Calculated properties

- rhombohedral Mn₃WO₆ (R3̄), neutral Mn_W center (site 1 of 2), 40-atom cell, μi = μi(pure element): HSE06 hybrid DFT (remark: not the ground state; doubtful: it includes the strain energy of another functional's geometry) formation energy 3.18 eV
- tetragonal Cs₂PbCl₂At₂ (I4/mmm), neutral V_Cl center, 35-atom cell, μi = μi(pure element): r2SCAN+rVV10 (remark: doubtful: it includes the strain energy of another functional's geometry) formation energy 3.73 eV
- orthorhombic RbTl₃I₄ (Cmmm), neutral Tl_Rb center, 32-atom cell, μi = μi(pure element): SevenNet-l3i5 (machine-learned potential) formation energy 1.67 eV
- cubic Ca₃LaAu₄ (Im3̄m), neutral Caᵢ center, 32-atom cell, μi = μi(pure element): r2SCAN meta-GGA formation energy 2.68 eV
- Ca2RhAl3 (R-3m), neutral Al vacancy, 24-atom cell, from the pure elements: BLYP (remark: doubtful: it includes the strain energy of another functional's geometry) formation energy 1.23 eV
- Ti2CdC (P63/mmc), neutral Cd vacancy, 32-atom cell, from the pure elements: r2SCAN meta-GGA formation energy 1.89 eV
- trigonal Sc₉Al₃N₂ (P3̄m1), neutral V_Sc center (13-fold site), 28-atom cell, μi = μi(pure element): DFT (PBEsol) formation energy 2.34 eV
- In3Al2NP4 (Cm), neutral Al vacancy (next to 1 N), 30-atom cell, from the pure elements: HSE06 hybrid DFT (remark: doubtful: it includes the strain energy of another functional's geometry) formation energy 4.14 eV
- monoclinic Sc₈C₂O (C2/m), neutral V_C center, 33-atom cell, μi = μi(pure element): PET-OMAD-S (machine-learned potential) formation energy 1.64 eV
- KNaMg2P2 (P4mm), neutral K-on-Na antisite, 24-atom cell, from the pure elements: SevenNet-0 (machine-learned potential) formation energy -0.15 eV
- cubic Rh₂CuGe (Fm3̄m), neutral Cu_Ge center, 32-atom cell, μi = μi(pure element): DFT-LDA (remark: doubtful: it includes the strain energy of another functional's geometry) formation energy 1.84 eV
- tetragonal Ta₂NbAl₉ (I4/mmm), neutral Al_Nb center, 48-atom cell, μi = μi(pure element): DFT (PBEsol) formation energy 3.12 eV
- cubic HfTiAl₄ (F4̄3m), neutral Ti_Hf center, 48-atom cell, μi = μi(pure element): r2SCAN+SOC formation energy 0.37 eV
- triclinic Sn₈Ge₂S₉Se (P1), neutral V_Sn center (site 3 of 8), 40-atom cell, μi = μi(pure element): HSE06 hybrid DFT (remark: doubtful: it includes the strain energy of another functional's geometry) formation energy -0.09 eV
- orthorhombic Ru₃CoRh₂Al₆ (Cmmm), neutral V_Ru center (site 1 of 2), 36-atom cell, μi = μi(pure element): DFT (PBEsol) (remark: doubtful) formation energy 1.77 eV
- tetragonal Na₅HCl₄ (I4/mmm), neutral V_Na center (next to 2 Cl and 4 H), 30-atom cell, μi = μi(pure element): HSE06 hybrid DFT (remark: doubtful: it includes the strain energy of another functional's geometry) formation energy 2.99 eV
- Mg2Pb2Se3Te (P1), neutral Se interstitial, 32-atom cell, from the pure elements: DFT (PBEsol) formation energy 0.32 eV
- monoclinic Al₃PAs₂ (C2), neutral V_Al center (site 3 of 3), 48-atom cell, μi = μi(pure element): r2SCAN+rVV10 (remark: doubtful: it includes the strain energy of another functional's geometry) formation energy 4.97 eV
- cubic PbNbO₃ (Pm3̄m), neutral V_Nb center, 40-atom cell, μi = μi(pure element): OFR2 (remark: doubtful: it includes the strain energy of another functional's geometry) formation energy 1.88 eV
- cubic LaYOs₄ (F4̄3m), neutral V_La center, 48-atom cell, μi = μi(pure element): r2SCAN+SOC (remark: doubtful: it includes the strain energy of another functional's geometry) formation energy 3.29 eV
- tetragonal Pt₂PdZn₄ (I4/mmm), neutral Zn_Pt center, 28-atom cell, μi = μi(pure element): DFT (PBEsol) formation energy 1.28 eV
- tetragonal Ti₂WNi (P4/mmm), neutral V_W center, 32-atom cell, μi = μi(pure element): r2SCAN meta-GGA formation energy 2.00 eV
- tetragonal Zr₂CoNi₃Si₄ (P4̄m2), neutral Co_Zr center, 40-atom cell, μi = μi(pure element): MACE-MPA-0 (machine-learned potential) formation energy 4.00 eV
- orthorhombic YHfNi₂Al₄ (Amm2), neutral Al_Ni center (next to 6 Al and 3 Hf), 32-atom cell, μi = μi(pure element): HSE06 hybrid DFT (remark: doubtful: it includes the strain energy of another functional's geometry) formation energy 1.84 eV
- tetragonal ZrIrIn₅ (P4/mmm), neutral Zrᵢ center, 28-atom cell, μi = μi(pure element): vdW-DF-C09 (remark: doubtful: it includes the strain energy of another functional's geometry) formation energy 0.79 eV
- YPd2Al (P63/mmc), neutral Al-on-Y antisite, 32-atom cell, from the pure elements: DFT (PBEsol) formation energy 1.32 eV
- orthorhombic RhCo₅Ni₂ (Pmmn), neutral Co_Ni center, 32-atom cell, μi = μi(pure element): HSE06 hybrid DFT (remark: doubtful: it includes the strain energy of another functional's geometry) formation energy -0.41 eV
- Sn2SSeTe2 (C2/m), neutral S-on-Sn antisite (next to 2 Se and 4 Te), 36-atom cell, from the pure elements: MACE-MPA-0 (machine-learned potential) formation energy 1.65 eV
- rhombohedral InGa₄P₂Sb₃ (R3m), neutral V_Sb center (site 1 of 3), 30-atom cell, μi = μi(pure element): BLYP (remark: doubtful: it includes the strain energy of another functional's geometry) formation energy 1.18 eV
- Ca2CdAs2 (Cmc21), neutral Ca vacancy (5-fold site), 30-atom cell, from the pure elements: rev-vdW-DF2 (remark: doubtful: it includes the strain energy of another functional's geometry) formation energy 4.11 eV
- trigonal In₆NAs₅ (P3m1), neutral As_In center (site 6 of 6), 36-atom cell, μi = μi(pure element): DFT (PBEsol) formation energy 1.35 eV
- trigonal Sc₆Sn₂O (P3̄m1), neutral Sc_Sn center, 27-atom cell, μi = μi(pure element): PET-MAD-S 1.6 (machine-learned potential) formation energy 1.86 eV